r²SCAN gives monoclinic Sc6As2Se3S [C2/m] a mean Bader charge (Sc) of 1.63 e, a mean Bader charge (As) of -1.85 e, a mean Bader charge (Se) of -1.46 e and a mean Bader charge (S) of -1.71 e.

r²SCAN predicts that tetragonal Au2AgLa3 [P4/mmm] has a mean Bader charge (La) of 1.44 e, a mean Bader charge (Ag) of -1.22 e and a mean Bader charge (Au) of -1.55 e.

r²SCAN gives orthorhombic MnNb3B7 [Cmcm] a mean Bader charge (Nb) of 1.41 e, a mean Bader charge (Mn) of 0.62 e and a mean Bader charge (B) of -0.69 e.

r²SCAN gives trigonal Hf4Ge2CN [P-3m1] a mean Bader charge (Hf) of 1.66 e, a mean Bader charge (Ge) of -1.20 e, a mean Bader charge (C) of -2.23 e and a mean Bader charge (N) of -2.02 e.

r2SCAN+U predicts that monoclinic TaMnLi4O6 [C2] has a mean Bader charge (Li) of 0.90 e, a mean Bader charge (Mn) of 1.79 e, a mean Bader charge (Ta) of 2.95 e and a mean Bader charge (O) of -1.39 e.

r2SCAN+rVV10 gives Y4As3Te [P63/mmc] a mean Bader charge (Y) of 1.77 e, a mean Bader charge (As) of -1.90 e and a mean Bader charge (Te) of -1.39 e.

r²SCAN predicts that LaTiAsO [P4/nmm] has a mean Bader charge (La) of 1.99 e, a mean Bader charge (Ti) of 1.14 e, a mean Bader charge (As) of -1.78 e and a mean Bader charge (O) of -1.35 e.

r²SCAN predicts that rhombohedral Zn2Ag15Y2 [R-3m] has a mean Bader charge (Y) of 1.79 e, a mean Bader charge (Ag) of -0.25 e and a mean Bader charge (Zn) of 0.12 e.

r²SCAN predicts that monoclinic AlLa2Ge6 [C2/m] has a mean Bader charge (La) of 1.43 e, a mean Bader charge (Al) of 1.55 e and a mean Bader charge (Ge) of -0.74 e.

r²SCAN predicts that Ti6Ga2N [P4/mmm] has a mean Bader charge (Ti) of 0.89 e, a mean Bader charge (Ga) of -1.66 e and a mean Bader charge (N) of -2.03 e.

r²SCAN predicts that monoclinic WGeAs [C2/m] has a mean Bader charge (W) of 0.62 e, a mean Bader charge (Ge) of -0.28 e and a mean Bader charge (As) of -0.34 e.

r2SCAN+U+rVV10 predicts that triclinic NiHg2Tl2Cl8 [P-1] has a mean Bader charge (Tl) of 0.77 e, a mean Bader charge (Hg) of 0.89 e, a mean Bader charge (Ni) of 1.15 e and a mean Bader charge (Cl) of -0.56 e.